DFT results

r2SCAN+rVV10 gives In3BrCl3 in Pm-3m, no. 221 a total magnetic moment per atom of 0.00 μ_B/atom.
r²SCAN predicts that HfZr3O8 (hafnium zirconium oxide) in I-42m, no. 121 has a total magnetic moment per atom of 0.00 μ_B/atom.
r²SCAN gives MnGe2O6 in Pnnm, no. 58 (temperature: 300, grain: 20) a four-phonon scattering fraction for heat-carrying modes at 300 K from the Boltzmann transport equation with r2SCAN of 2.9 % and a Λ_50 at 300 K (phonon BTE, r2SCAN) of 80.9 nm.
r²SCAN predicts that Ir4Pt4BeSi3 (iridium platinum beryllium silicide) in P-43m, no. 215 has a hardening of the highest Raman-active phonon for 1% linear compression of 29.3 cm⁻¹.
r2SCAN+U predicts that NbCr2Y4SbO14 in C2/m, no. 12 has a bulk modulus B of 193 GPa.
r²SCAN gives Cs4VSe4 (cesium vanadium selenide) in P-43n, no. 218 a V/N of 41.3 Å^3/atom.
HSE06 predicts that CdGeSe3 in C222, no. 21 has a calculated E_g (direct) of 1.89 eV.
r2SCAN+rVV10 predicts that MgCdSb4 (magnesium cadmium antimonide) in F222, no. 22 has a bulk modulus B of 35 GPa.
r²SCAN predicts that SrMnTh2N5 (strontium manganese thorium nitride) in I4/mcm, no. 140 has a rigidity modulus of 84 GPa and a Young's modulus of elasticity of 213 GPa.
r2SCAN+rVV10 gives In2ZnGeN4 in Pc, no. 7 a bulk modulus B of 164 GPa.
a photodiode's simulation (drift-diffusion, with HSE06's gap and AMSET on r2SCAN's bands) predicts that Ge3O3N2 in Cmc21 (wavelength: 248, thickness: 2000, diameter: 50, bias: 3, gap: HSE06, bands: semilocal) has a photodiode cut-off frequency of 5.46 GHz, a quantum efficiency η at λ = 248 nm of 100 %, a bandwidth-efficiency product of 5.46 GHz and a saturation current density J_sat of 623.2 A/cm².
HSE06 with spin-orbit coupling where it matters, over all directions predicts that In2Se3 (indium selenide) in Cm, no. 8 (carriers: both) has an average electron effective mass of 0.49 m_e. As measured, In2Se3 (phase not stated) has an electron mass of 0.24 m_e.
DD-RSH-CAM with spin-orbit coupling predicts that GeSi5 in I-4m2, no. 119 has a calculated energy gap of 1.00 eV.
r²SCAN predicts that Ti2Mg4O5N in P-3m1, no. 164 has a total magnetic moment per atom of 0.00 μ_B/atom.
r2SCAN+rVV10 gives InSb2O6 in P-31m, no. 162 an enthalpy of formation of -1.55 eV per atom.
r²SCAN gives Li2Ta3S6 (lithium tantalum sulfide) in P63/mcm, no. 193 an enthalpy of formation of -1.42 eV per atom.
Boltzmann equation in PET-MAD, on a structure that the potential relaxed and DFT didn't predicts that HgBe5I12 (mercury beryllium iodide) in C2, no. 5 (temperature: 300) has an isotropic average of the lattice thermal conductivity κ_l at 300 K from MLP-based BTE calculations of 0.26 W/mK, a lattice thermal conductivity along the most conductive direction at 300 K from the Boltzmann transport equation with a machine-learned potential of 0.40 W/mK, a min. principal κ_L (300 K, BTE, MLIP) of 0.17 W/mK, an anisotropy factor κ_lat(max)/κ_lat(min) at T = 300 K from the BTE with MLIP force constants of 2.30, a direction-averaged LTC in the isotopically pure limit at 300 K (MLP-based phonon BTE) of 0.26 W/mK and an average phonon broadening relative to mode frequency at 300 K from the BTE with a machine-learning force field of 5.00 %.
rev-vdW-DF2 predicts that 1T-TaSe2 in P-3m1, no. 164 has a total magnetic moment per atom of 0.00 μ_B/atom.
r2SCAN+rVV10 predicts that the (111) surface plane of RbVCl6 (rubidium vanadium chloride) in C2/c, no. 15 has a surface energy per unit area of 0.17 J/m².
r2SCAN+U gives Rb2CoO4 (rubidium cobalt oxide) in Pnma, no. 62 an enthalpy of formation of -1.10 eV per atom.
HSE06 gives MgSiF6 in P312, no. 149 (temperature: 300) a HSE06 κ_ph(300 K) along the crystallographic c axis from the Peierls–Boltzmann equation of 10.78 W/mK.
r²SCAN gives Ca3Fe5GaAs6 (calcium iron gallium arsenide) in P1, no. 1 a volumetric mass density of 5.31 g/cc, a formation energy with respect to competing phases of 85 meV per atom and an E_coh of 3.86 eV per atom.
r²SCAN gives Ta3NbN4 (tantalum niobium nitride) in P-6m2, no. 187 a bulk modulus B of 354 GPa.
r2SCAN+rVV10 gives PbSn2PoTe2 in I4/mmm an enthalpy of formation of -0.29 eV per atom.